YGeTe4 in P4/nmm was studied in r2SCAN+D4, where its density equals 6.31 g/cm³, its energy above competing phases equals 21 meV/atom and its states at Fermi level equals 0.17 per eV per atom.